Computed values

formula & space group & observed & theory & result \\
\hline
InGaAl2Se6 & R3 & - & MACE-MPA-0 (machine-learned potential) & shear modulus (VRH average) 17.38 GPa; VRH-averaged elastic modulus E 47.47 GPa; maximum phonon frequency at Γ (simulation cell) 254.9 1/cm; mixing enthalpy with respect to R32 GaAlSe$_3$ and R32 InAlSe$_3$ 2.313 meV/atom; Voigt-Reuss-Hill Poisson ratio ν$_{VRH}$ 0.366; v$_L$ (polycrystal) 3.963 km/s \\
Ca2CrReO6 & Fm-3m & - & PET-OMat-S (machine-learned potential) & shear modulus (VRH average) 68.71 GPa; VRH-averaged elastic modulus E 181.9 GPa; elastic constant C$_{11}$ 294.0 GPa; elastic constant C$_{12}$ 111.3 GPa; elastic constant C$_{44}$ 56.72 GPa; maximum phonon frequency at Γ (simulation cell) 896.6 1/cm \\
CoCu & #12 & - & MEAM (force field) & shear modulus (VRH average) 67.22 GPa; VRH-averaged elastic modulus E 178.2 GPa \\
zinc-blende SiSn & - & - & DFT (PBEsol) & shear modulus (VRH average) 38.39 GPa; VRH-averaged elastic modulus E 95.35 GPa; elastic constant C$_{11}$ 98.41 GPa; elastic constant C$_{12}$ 43.16 GPa; elastic constant C$_{44}$ 47.85 GPa; Voigt-Reuss-Hill Poisson ratio ν$_{VRH}$ 0.242 \\
GaAlS3 & Cc & - & DFT (PBEsol) & shear modulus (VRH average) 24.24 GPa; VRH-averaged elastic modulus E 58.95 GPa; Voigt-Reuss-Hill Poisson ratio ν$_{VRH}$ 0.216; v$_L$ (polycrystal) 4.712 km/s; polycrystalline transverse sound velocity 2.837 km/s \\
InGa$_2$Al$_3$P$_6$ & #157 & - & PET-MAD-S 1.6 (machine-learned potential) & shear modulus (VRH average) 44.94 GPa; VRH-averaged elastic modulus E 113.1 GPa; maximum phonon frequency at Γ (simulation cell) 420.1 1/cm; mixing enthalpy with respect to P3m1 InAlP$_2$ and P3m1 GaAlP$_2$ -5.363 meV/atom; Voigt-Reuss-Hill Poisson ratio ν$_{VRH}$ 0.258; Vickers hardness predicted by an empirical model 6.786 GPa \\
MgZn$_4$O$_5$ & #44 & - & DFT (PBEsol) & shear modulus (VRH average) 40.65 GPa; VRH-averaged elastic modulus E 111.1 GPa; Voigt-Reuss-Hill Poisson ratio ν$_{VRH}$ 0.367; v$_L$ (polycrystal) 6.126 km/s; polycrystalline transverse sound velocity 2.808 km/s; θ$_D$^el 414.0 K \\
SnSiO$_4$ & #4 & - & MACE-MPA-0 (machine-learned potential) & shear modulus (VRH average) 29.39 GPa; VRH-averaged elastic modulus E 67.26 GPa; maximum phonon frequency at Γ (simulation cell) 1037 1/cm; Voigt-Reuss-Hill Poisson ratio ν$_{VRH}$ 0.144; v$_L$ (polycrystal) 4.366 km/s; polycrystalline transverse sound velocity 2.815 km/s \\
rock-salt YN & Fm-3m & - & WC & shear modulus (VRH average) 127.6 GPa; VRH-averaged elastic modulus E 306.2 GPa; elastic constant C$_{11}$ 344.6 GPa; elastic constant C$_{12}$ 82.50 GPa; elastic constant C$_{44}$ 125.4 GPa; Voigt-Reuss-Hill Poisson ratio ν$_{VRH}$ 0.200 \\
W$_2$Mo$_2$Se$_7$Te & #6 & - & MACE-MPA-0+D3(BJ) (machine-learned potential) & shear modulus (VRH average) 31.55 GPa; VRH-averaged elastic modulus E 79.45 GPa; Voigt-Reuss-Hill Poisson ratio ν$_{VRH}$ 0.259 \\
CaZn$_3$Cu$_2$ & #191 & - & PET-MAD-S 1.6 (machine-learned potential) & shear modulus (VRH average) 37.27 GPa; VRH-averaged elastic modulus E 96.10 GPa; elastic constant C$_{11}$ 110.8 GPa; elastic constant C$_{12}$ 43.47 GPa; elastic constant C$_{13}$ 62.84 GPa; elastic constant C$_{33}$ 135.4 GPa \\
Sc$_3$In$_2$N$_5$ & #12 & - & PET-OMAD-S (machine-learned potential) & shear modulus (VRH average) 115.5 GPa; VRH-averaged elastic modulus E 287.1 GPa \\
GaAl$_3$B$_2$As$_4$P$_2$ & #8 & - & PET-OMat-S (machine-learned potential) & shear modulus (VRH average) 50.42 GPa; VRH-averaged elastic modulus E 126.4 GPa; maximum phonon frequency at Γ (simulation cell) 628.1 1/cm; mixing enthalpy with respect to Cm GaAl$_3$B$_2$P$_6$ and Cm GaAl$_3$B$_2$As$_6$ 7.075 meV/atom; Voigt-Reuss-Hill Poisson ratio ν$_{VRH}$ 0.254; Vickers hardness predicted by an empirical model 7.614 GPa \\
zinc-blende CdTe & - & shear modulus 14.2 GPa, Young's modulus 37 GPa (zincblende), C11 52.5 GPa, C12 38.4 GPa (zincblende), C44 20.44 GPa (single crystal, 293 K, ultrasonic), Poisson's ratio 0.41 (zincblende) & DFT (PBEsol) & shear modulus (VRH average) 13.89 GPa; VRH-averaged elastic modulus E 37.49 GPa; elastic constant C$_{11}$ 52.61 GPa; elastic constant C$_{12}$ 35.92 GPa; elastic constant C$_{44}$ 19.55 GPa; Voigt-Reuss-Hill Poisson ratio ν$_{VRH}$ 0.349 \\
In$_2$SbAs & #115 & - & PET-OMat-S (machine-learned potential) & shear modulus (VRH average) 21.00 GPa; VRH-averaged elastic modulus E 54.33 GPa; mixing enthalpy with respect to F$\bar{4}$3m InSb and F$\bar{4}$3m InAs 16.12 meV/atom; Voigt-Reuss-Hill Poisson ratio ν$_{VRH}$ 0.294; v$_L$ (polycrystal) 3.663 km/s; polycrystalline transverse sound velocity 1.980 km/s \\
Na2BaMgPNO8 & P3 & - & DFT (PBE) & shear modulus (VRH average) 38.58 GPa; VRH-averaged elastic modulus E 98.14 GPa; maximum phonon frequency at Γ (simulation cell) 1074 1/cm; mixing enthalpy with respect to P$\bar{3}$ Na$_2$BaMgP$_2$O$_8$ and P$\bar{3}$ Na$_2$BaMgN$_2$O$_8$ 3.328 meV/atom; Voigt-Reuss-Hill Poisson ratio ν$_{VRH}$ 0.272; v$_L$ (polycrystal) 5.779 km/s \\
ZrSn$_3$Se$_3$S$_5$ & #1 & - & PET-MAD-S 1.6+D3(BJ) (machine-learned potential) & shear modulus (VRH average) 20.11 GPa; VRH-averaged elastic modulus E 50.85 GPa; maximum phonon frequency at Γ (simulation cell) 336.8 1/cm; mixing enthalpy with respect to P$\bar{3}$m1 ZrSn$_3$Se$_8$ and P$\bar{3}$m1 ZrSn$_3$S$_8$ 5.724 meV/atom; Voigt-Reuss-Hill Poisson ratio ν$_{VRH}$ 0.264 \\
Nb$_8$CN$_7$ & #164 & - & SevenNet-0 (machine-learned potential) & shear modulus (VRH average) 97.43 GPa; VRH-averaged elastic modulus E 264.3 GPa; maximum phonon frequency at Γ (simulation cell) 659.8 1/cm; mixing enthalpy with respect to P63/mmc NbN and P63/mmc NbC -14.87 meV/atom; Voigt-Reuss-Hill Poisson ratio ν$_{VRH}$ 0.356; v$_L$ (polycrystal) 7.366 km/s \\
MgZnSnGeO6 & R3 & - & SevenNet-0 (machine-learned potential) & shear modulus (VRH average) 54.01 GPa; VRH-averaged elastic modulus E 143.7 GPa; elastic constant C$_{11}$ 273.1 GPa; elastic constant C$_{12}$ 128.7 GPa; elastic constant C$_{13}$ 76.05 GPa; elastic constant C$_{33}$ 197.7 GPa \\
AuCu$_2$Al & #47 & - & MACE-MPA-0 (machine-learned potential) & shear modulus (VRH average) 33.02 GPa; VRH-averaged elastic modulus E 90.96 GPa; Voigt-Reuss-Hill Poisson ratio ν$_{VRH}$ 0.378; v$_L$ (polycrystal) 4.029 km/s; polycrystalline transverse sound velocity 1.787 km/s; θ$_D$^el 248.6 K \\
TiSn$_3$O$_8$ & #21 & - & DFT (PBE) & shear modulus (VRH average) 48.56 GPa; VRH-averaged elastic modulus E 131.6 GPa; mixing enthalpy with respect to I41/amd SnO$_2$ and I41/amd TiO$_2$ 15.60 meV/atom; Voigt-Reuss-Hill Poisson ratio ν$_{VRH}$ 0.355; v$_L$ (polycrystal) 6.312 km/s; polycrystalline transverse sound velocity 2.996 km/s \\
Cd$_4$MgZn$_3$Te$_8$ & #119 & - & PET-OMAD-S+D3(BJ) (machine-learned potential) & shear modulus (VRH average) 16.18 GPa; VRH-averaged elastic modulus E 43.52 GPa; maximum phonon frequency at Γ (simulation cell) 279.9 1/cm; mixing enthalpy with respect to P$\bar{4}$m2 CdZnTe$_2$ and P$\bar{4}$m2 CdMgTe$_2$ 3.628 meV/atom; Voigt-Reuss-Hill Poisson ratio ν$_{VRH}$ 0.345; v$_L$ (polycrystal) 3.445 km/s \\
LiLaSb$_2$ & #129 & - & SevenNet-0 (machine-learned potential) & shear modulus (VRH average) 21.60 GPa; VRH-averaged elastic modulus E 56.59 GPa; elastic constant C$_{11}$ 93.81 GPa; elastic constant C$_{12}$ 51.08 GPa; elastic constant C$_{13}$ 33.18 GPa; elastic constant C$_{33}$ 53.18 GPa \\
Co4Pt2Ni & C2/m & - & EAM (force field) & shear modulus (VRH average) 56.50 GPa; VRH-averaged elastic modulus E 154.3 GPa; Voigt-Reuss-Hill Poisson ratio ν$_{VRH}$ 0.365; v$_L$ (polycrystal) 4.452 km/s; polycrystalline transverse sound velocity 2.050 km/s; θ$_D$^el 299.7 K \\
Mg$_3$CdO$_4$ & #221 & - & DFT (PBEsol) & shear modulus (VRH average) 90.05 GPa; VRH-averaged elastic modulus E 226.2 GPa; mixing enthalpy with respect to Fm$\bar{3}$m MgO and Fm$\bar{3}$m CdO 125.9 meV/atom; Voigt-Reuss-Hill Poisson ratio ν$_{VRH}$ 0.256; v$_L$ (polycrystal) 7.506 km/s; polycrystalline transverse sound velocity 4.298 km/s \\
HfTiSe4 & Pc & - & MACE-MPA-0 (machine-learned potential) & shear modulus (VRH average) 25.22 GPa; VRH-averaged elastic modulus E 63.83 GPa; Voigt-Reuss-Hill Poisson ratio ν$_{VRH}$ 0.265; v$_L$ (polycrystal) 3.388 km/s; polycrystalline transverse sound velocity 1.915 km/s; θ$_D$^el 226.9 K \\
Cu$_3$Al$_2$InO$_6$ & #12 & - & DFT (PBEsol) & shear modulus (VRH average) 65.41 GPa; VRH-averaged elastic modulus E 173.2 GPa; maximum phonon frequency at Γ (simulation cell) 725.1 1/cm; mixing enthalpy with respect to R$\bar{3}$m CuInO$_2$ and R$\bar{3}$m CuAlO$_2$ 38.04 meV/atom \\
Co$_3$Pd$_2$ & #139 & - & MEAM (force field) & shear modulus (VRH average) 138.5 GPa; VRH-averaged elastic modulus E 352.4 GPa; elastic constant C$_{11}$ 421.5 GPa; elastic constant C$_{12}$ 185.0 GPa; elastic constant C$_{13}$ 151.7 GPa; elastic constant C$_{33}$ 504.5 GPa \\
Ga$_4$Te$_3$S & #8 & - & MACE-MPA-0+D3(BJ) (machine-learned potential) & shear modulus (VRH average) 19.28 GPa; VRH-averaged elastic modulus E 47.85 GPa; maximum phonon frequency at Γ (simulation cell) 263.1 1/cm; Voigt-Reuss-Hill Poisson ratio ν$_{VRH}$ 0.241 \\
Pt$_5$Cu$_3$Al$_2$ & #12 & - & SevenNet-l3i5 (machine-learned potential) & shear modulus (VRH average) 43.93 GPa; VRH-averaged elastic modulus E 122.2 GPa \\
CaAg & R-3m & - & PET-OMat-S (machine-learned potential) & shear modulus (VRH average) 14.02 GPa; VRH-averaged elastic modulus E 37.25 GPa; elastic constant C$_{11}$ 49.64 GPa; elastic constant C$_{12}$ 29.59 GPa; elastic constant C$_{44}$ 17.54 GPa; Voigt-Reuss-Hill Poisson ratio ν$_{VRH}$ 0.329 \\
Cd$_2$HgSSe$_2$ & #44 & - & Stillinger-Weber (force field) & shear modulus (VRH average) 29.10 GPa; VRH-averaged elastic modulus E 74.53 GPa; Voigt-Reuss-Hill Poisson ratio ν$_{VRH}$ 0.281; v$_L$ (polycrystal) 3.876 km/s; polycrystalline transverse sound velocity 2.141 km/s; θ$_D$^el 237.2 K \\